Calculated properties

* WCa2SrN4 (Pmn21, No. 31), neutral Sr vacancy defect, 32-atom supercell, referenced to the pure elements: MACE-MPA-0 (machine-learned potential) formation energy 3.86 eV
* Ge5Se2Te3 (Cm, No. 8), neutral Ge vacancy defect (site 4 of 5), 30-atom supercell, referenced to the pure elements: r2SCAN-L (remark: doubtful: it includes the strain energy of another functional's geometry) formation energy 0.42 eV
* Pd2Sn4Sb (R-3m), neutral Sb-on-Pd antisite, 28-atom cell, from the pure elements: r2SCAN formation energy 1.99 eV
* RuCaO4 (I41, No. 80), neutral interstitial Cu, 24-atom supercell, referenced to the pure elements: r2SCAN+rVV10 (remark: doubtful: it includes the strain energy of another functional's geometry) formation energy 0.55 eV
* Li2NaSb (Fm-3m, No. 225), neutral Li antisite on the Sb site, 32-atom supercell, referenced to the pure elements: optB86b-vdW (remark: doubtful: it includes the strain energy of another functional's geometry) formation energy 3.59 eV
* Nb4Zr3N7 (Cm, No. 8), neutral Zr vacancy defect (site 3 of 3), 42-atom supercell, referenced to the pure elements: MS-PBEl (remark: doubtful: it includes the strain energy of another functional's geometry) formation energy 1.79 eV
* Pd3AgCu2 (P4/mmm), neutral Pd vacancy (8-fold site), 24-atom cell, from the pure elements: PET-OMAD-S (machine-learned potential) formation energy 1.32 eV
* K8Na3Tl13 (R-3m), neutral K vacancy (12-fold site), 24-atom cell, from the pure elements: PBEsol formation energy 0.82 eV
* Pt2Mo5Nb (P-4m2, No. 115), neutral Pt vacancy defect, 32-atom supercell, referenced to the pure elements: OFR2 (remark: doubtful: it includes the strain energy of another functional's geometry) formation energy 3.63 eV
* Zn2Cd6SSe7 (P3m1, No. 156), neutral Zn antisite on the Cd site (site 3 of 6), 48-atom supercell, referenced to the pure elements: SevenNet-l3i5+D3(BJ) (machine-learned potential) formation energy -0.24 eV
* AsP, neutral P vacancy defect in a sheet, 32-atom cell, P-rich growth conditions: LDA (remark: doubtful: it includes the strain energy of another functional's geometry) formation energy 1.97 eV
* ZnAu3Y4 (P4/mmm, No. 123), neutral Au antisite on the Zn site, 32-atom supercell, referenced to the pure elements: BEEF-vdW (remark: doubtful: it includes the strain energy of another functional's geometry) formation energy -0.77 eV